LAK on r²SCAN+rVV10 geometries run on Ru-doped 2H-MoTe₂ (P63/mmc) with 4.17% of Mo sites substituted (5.4×10²⁰ cm⁻³), bulk layered, fixed cell of the undoped crystal (r2SCAN+rVV10), periodic neutral dopants, C2v site, SOC excluded (remark: not checked against measurements; another form is close in energy, and other methods may prefer it; one dopant per cell can't show mixed charge states) finished: number of free carriers per dopant in the host's bands = 0.00